Calculated properties

- BeCdTe2 in I-42d, No. 122, substitutional lithium on the cadmium site (Li_Cd): r2SCAN+rVV10 with HSE06 band edges acceptor level (0/-1) above E_v 0.06 eV, acceptor level (0/-1) below E_c 2.68 eV
- Mg2CaN2 in P-3m1, No. 164, interstitial magnesium (Mg_i): hybrid DFT (HSE06) (remark: further charges may be stable) double donor level (+2/+1) above E_v 3.19 eV, double donor level (+2/+1) below E_c 0.06 eV, donor level (+1/0) above E_v 3.24 eV, donor level (+1/0) below E_c 0.01 eV
- Mg2Pt3O8 in C2/m, Al on Mg's site: DD-RSH-CAM donor level (+1/0) above E_v 2.49 eV, donor level (+1/0) below E_c 1.64 eV, acceptor level (0/-1) above E_v 3.10 eV, acceptor level (0/-1) below E_c 1.03 eV
- In2O3 in Pbcn, No. 60, substitutional carbon on the oxygen site (C_O), 8d: 0.15, 0.39, 0.4: r2SCAN with HSE06 band edges (remark: further charges may be stable) transition level (+4/+3) above E_v 2.25 eV, transition level (+4/+3) below E_c 0.22 eV, triple donor level (+3/+2) above E_v 2.35 eV, triple donor level (+3/+2) below E_c 0.12 eV, double donor level (+2/+1) above E_v 2.42 eV, double donor level (+2/+1) below E_c 0.06 eV
- BeCd3Te4 in P-43m, No. 215, cadmium-on-tellurium antisite (Cd_Te): hybrid DFT (HSE06) double donor level (+2/+1) above E_v 1.00 eV, double donor level (+2/+1) below E_c 1.10 eV, donor level (+1/0) above E_v 1.00 eV, donor level (+1/0) below E_c 1.09 eV, acceptor level (0/-1) above E_v 1.77 eV, acceptor level (0/-1) below E_c 0.33 eV
- In3AsSe3 in Cm, Cl on Se's site, site 2a at 0.18 0 0.09: hybrid DFT (HSE06) donor level (+1/0) above E_v 0.89 eV, donor level (+1/0) below E_c 0.01 eV
- NbCuO3 in P21/c, No. 14, vacant oxygen site (Va_O), 4e Wyckoff site, (x, y, z) = (0.25, 0.62, 0.01): DD-RSH-CAM (remark: further charges may be stable) transition level (+2/0) above E_v 1.83 eV, transition level (+2/0) below E_c 0.55 eV
- monoclinic ZrO2 in P21/c, No. 14, hydrogen–carbon complex (H_i–C_O): hybrid DFT (HSE06) transition level (+3/+1) above E_v 2.71 eV, transition level (+3/+1) below E_c 2.50 eV, transition level (+1/-1) above E_v 2.91 eV, transition level (+1/-1) below E_c 2.29 eV, transition level (-1/-3) above E_v 4.94 eV, transition level (-1/-3) below E_c 0.26 eV